Simulation summary

Within MVS, the lead zinc selenide Pb2ZnSe3 in Cc is found to have a reciprocal of the direction-averaged inverse hole effective mass of 0.582 m0. Pb4CdS3Se2 in I4mm (+2.25% (110) biaxial strain) was studied in r2SCAN meta-GGA, where its mean atomic volume equals 28 Å^3/atom. the vanadium cobalt silicide VCoSi in F-43m (+2.4% (001) biaxial strain) was studied in PET-OMat-S (machine-learned potential), where its lowest ω_opt(Γ) (< 0 if imaginary) equals 271.1 1/cm, its κl,avg (300 K) equals 37.75 W m-1 K-1, its κph(300 K) perpendicular to the c axis equals 36.41 W m-1 K-1, its lattice thermal conductivity in the c direction at 300 K equals 40.42 W m-1 K-1 and its lattice thermal conductivity (κxx + κyy + κzz)/3 at 300 K with one isotope per element equals 38.21 W m-1 K-1. the magnesium rhodium platinum boride MgRh2PtB in P4/mmm was studied in SevenNet-l3i5 (machine-learned potential), where its lowest ω_opt(Γ) (< 0 if imaginary) equals 42.12 1/cm. TiAlO3 in R-3 (+1% biaxial strain in the (0001) plane) was studied in PBEsol+DMFT, where its largest paramagnetic-state d-shell local moment at long times equals 0.653 Bohr magnetons, its maximum short-time (τ = 0) d-shell moment equals 1.357 Bohr magnetons and its mass enhancement m*/m equals 2.275. Within PET-MAD-S 1.6 (machine-learned potential), KAlSbH in R3m is found to have a C44 of 11.18 GPa, a Poisson's ratio νH in the Hill approximation of 0.247, a polycrystalline P-wave velocity of 4.072 km s⁻¹, a speed of sound (shear waves, polycrystal) of 2.360 km s⁻¹ and a Debye temperature from elastic constants of 262.9 K. Ga3BP4 in Pmm2 was studied in HSE12s, where its calculated Eg^dir equals 1.578 eV. HfSn3S3Se5 in P3m1 was studied in rVV10, where its C13 equals 15.99 GPa, its C33 equals 34.70 GPa, its C44 equals 8.64 GPa and its Poisson's ratio νH in the Hill approximation equals 0.271. TaMo3Se7Te in P3m1 was studied in rVV10, where its E_form equals -0.6 eV per atom. Within GGA-PBEsol, the silver aluminum selenide AgAlSe2 in P3m1 (uniaxially strained by +1.5% along [1-100], zero transverse strain) is found to have a lowest ω_opt(Γ) (< 0 if imaginary) of 49.34 1/cm. Within r2SCAN meta-GGA, K4SiGeAs4 in I222 is found to have a mean atomic volume of 30 Å^3/atom. intermetallic LaCaAuAg in F-43m (with the lattice vectors of SrCaAuAg) was studied in HSE06 hybrid DFT, where its calculated band gap equals 0.0 eV. Rb2HgBr3Cl in Cm was studied in HSE06 hybrid DFT (remark: doubtful), where its reciprocal of the direction-averaged inverse hole effective mass equals 1.802 m0. Within TM, Hf2InC in R-3m is found to have a mean atomic volume of 17 Å^3/atom. Mo2BGe in P6_3/mmc was studied in r2SCAN meta-GGA, where its bulk resistivity at room temperature equals 30 uOhm cm. the cesium sodium indium chloride Cs2NaInCl4 in P2/m was studied in r²SCANh, where its calculated Eg^dir equals 3.950 eV.